transition-state theory on r2SCAN+rVV10 gives the reaction O-H* + Al(OiPr)3 → O-Al(OiPr)2* + iPrOH (first ligand exchange) on α-cristobalite SiO$_2$(101) with a single-silanol density of 4.9 nm⁻² (simulation cell of area 1.63 nm²) (remark: this method missed its lab check on barriers; the products lie above the transition state) a log10 surface reaction rate constant (s⁻¹, from the adsorbed state, 100 °C) of 11.8, a log10 surface reaction rate constant (s⁻¹, from the adsorbed state, 200 °C) of 12.0, a log10 surface reaction rate constant (s⁻¹, from the adsorbed state, 300 °C) of 12.0 and a log10 surface reaction rate constant (s⁻¹, from the adsorbed state, 400 °C) of 12.1.